* (100)-oriented tetragonal CeIrGe₃ surface (#107), 4.4 Å film: PBEsol electron spin polarization in an energy window around E_F 46.06 %
* TiV3O6 (R3m), Mg substituting for V (site 1 of 3), 1 in 9: PBEsol (remark: doubtful) electron spin polarization in an energy window around E_F 22.57 %, net magnetic moment of the simulation cell (spin only) 1.441 μ_B
* tetragonal VPd₃Au₁₂ (#123), neutral vanadium-on-gold antisite (site 2 of 5), 32-atom cell: r2SCAN electron spin polarization in an energy window around E_F 26.27 %, net magnetic moment of the simulation cell (spin only) 8.92 μ_B, maximum atom-resolved spin moment 2.608 μ_B
* L21 NbCo₂Al: PBEsol (remark: doubtful) electron spin polarization in an energy window around E_F 9.79 %
* orthorhombic Nb₃Co₈Al (#47): PBEsol electron spin polarization in an energy window around E_F -3.04 %, maximum atom-resolved spin moment 0.138 μ_B
* monoclinic Ta₂CrS₅Se (#8), substitutional bismuth on the selenium site, 1 in 4: HSE06+D3(BJ) (remark: doubtful: the average over energy may be far from the value at the Fermi level itself, and can even change the other way) electron spin polarization in an energy window around E_F -75.57 %
* tetragonal LaCr₂Si₂C (#123), neutral silicon-on-chromium antisite, 24-atom cell: r2SCAN electron spin polarization in an energy window around E_F 10.95 %, net magnetic moment of the simulation cell (spin only) 9.677 μ_B
* MnB₄, thin (010)-oriented layer, about 11 Å thick: r2SCAN electron spin polarization in an energy window around E_F 7.72 %, maximum atom-resolved spin moment 1.762 μ_B
* EuHg (Pm-3m), (110) surface, 13.4 Å film: r2SCAN electron spin polarization in an energy window around E_F 28.40 %, maximum atom-resolved spin moment 7.024 μ_B
* CaCuP₂, thin (100)-oriented layer, about 10 Å thick (on the ordered crystal's own axes), with Y for the outermost Ca: HSEsol electron spin polarization in an energy window around E_F 19.68 %, maximum atom-resolved spin moment 0.033 μ_B
* (110)-oriented cubic DyAl surface (#221), 5.0 Å film: PBEsol electron spin polarization in an energy window around E_F -84.29 %, maximum atom-resolved spin moment 4.664 μ_B
* tetragonal PtNiCu₂ (#99): rVV10 (remark: doubtful) electron spin polarization in an energy window around E_F -14.88 %, maximum atom-resolved spin moment 0.251 μ_B
* (101)-oriented tetragonal Sc₄TiIn₅ surface (#123), 9.3 Å film: PBEsol electron spin polarization in an energy window around E_F 12.58 %
* (010)-oriented orthorhombic Fe₄Co surface (#69), 4.0 Å film: HSE06 (remark: doubtful) electron spin polarization in an energy window around E_F -56.25 %
* orthorhombic CaTi₂O₄ (#63), substitutional vanadium on the titanium site, 1 in 12: r2SCAN electron spin polarization in an energy window around E_F -21.82 %, net magnetic moment of the simulation cell (spin only) 1.012 μ_B, maximum atom-resolved spin moment 2.015 μ_B
* trigonal Cr₂NbMoN₄ (#156), neutral interstitial nitrogen, 32-atom cell: r2SCAN (remark: doubtful) electron spin polarization in an energy window around E_F 11.02 %, maximum atom-resolved spin moment 2.407 μ_B
* LaNiO3 (R-3c), Na substituting for La, 1 in 8: PBEsol electron spin polarization in an energy window around E_F -6.34 %
* (110)-oriented orthorhombic Fe₅Pt₂PdNi₂ surface (#47), 8.5 Å film: r2SCAN (remark: doubtful) electron spin polarization in an energy window around E_F -64.13 %
* (101)-oriented tetragonal Sc₅RhIn₄ surface (#123), 12.5 Å film: HSE06 (remark: doubtful) electron spin polarization in an energy window around E_F -4.75 %
* tetragonal Ca₂CoPtN (#123), neutral cobalt-on-platinum antisite, 30-atom cell: r2SCAN (remark: doubtful) electron spin polarization in an energy window around E_F -51.28 %, net magnetic moment of the simulation cell (spin only) 5.212 μ_B, maximum atom-resolved spin moment 1.956 μ_B
* rhombohedral Y₂Co₃Ge (#166), neutral carbon in an interstitial position, 24-atom cell: TM electron spin polarization in an energy window around E_F -9.93 %, net magnetic moment of the simulation cell (spin only) 2.425 μ_B, maximum atom-resolved spin moment 1.026 μ_B
* tetragonal CrPt₂Pd (#123), substitutional nickel on the chromium site, 1 in 8: r2SCAN electron spin polarization in an energy window around E_F 29.10 %, maximum atom-resolved spin moment 3.303 μ_B
* full-Heusler FeCo₂Ge, substitutional zinc on the cobalt site, 1 in 16: PBEsol (remark: doubtful) electron spin polarization in an energy window around E_F -64.79 %
* VF3 (Pm-3m), neutral F vacancy, 32-atom cell: r2SCAN electron spin polarization in an energy window around E_F 100 %, net magnetic moment of the simulation cell (spin only) 17 μ_B, maximum atom-resolved spin moment 1.789 μ_B
* tetragonal Ti₂WMn₃ (#123), substitutional iron on the manganese site (8-fold site), 8.33% Fe: PBEsol electron spin polarization in an energy window around E_F -6.99 %
* RuRh₈, thin (100)-oriented layer, about 8 Å thick ({110} on the underlying cubic axes), with Co for the outermost Rh: HSEsol electron spin polarization in an energy window around E_F -19.48 %, maximum atom-resolved spin moment 2.464 μ_B
* FeRh2Al8, (001) film, about 11 Å thick (on the ordered crystal's own axes): vdW-DF-C09 (remark: not the ground state; doubtful) electron spin polarization in an energy window around E_F 6.22 %
* cubic Mg₇TiH₁₆ (#225): rev-vdW-DF2 (remark: doubtful) electron spin polarization in an energy window around E_F 31.87 %
* Ruddlesden-Popper Sr₃Fe₂O₆ (#139), substitutional cadmium on the iron site, 1 in 8: r2SCAN (remark: not the ground state; doubtful) electron spin polarization in an energy window around E_F -24.33 %
* (110)-oriented tetragonal HfTaMn₂ surface (#123), 6.5 Å film: PBEsol electron spin polarization in an energy window around E_F -43.99 %
* hexagonal TaFeGe (#189), substitutional aluminum on the germanium site (next to 6 Fe and 3 Ta), 16.7% Al: HSEsol electron spin polarization in an energy window around E_F 5.69 %, maximum atom-resolved spin moment 2.812 μ_B
* cubic Sr₃LaFe₄O₁₂ (#229), neutral lanthanum-on-strontium antisite, 40-atom cell: HSE06 (remark: doubtful) electron spin polarization in an energy window around E_F 99.98 %